r2SCAN+rVV10 gives the band of the twist of SiH2 bonded to I and O (mixed with the rock of SiH2 bonded to I and O; one mode per cell) at the reacting site after the step O-H* + SiH2I2 → O-SiH2I* + HI on hydroxylated (101) face of α-cristobalite SiO2 with 4.9 OH nm⁻² present as single silanols (simulation cell of 1.6 nm²) (remark: not checked against measurements; the product may have lower forms) a per-cell infrared absorption intensity for light polarized normal to the surface of 9.2 km/mol.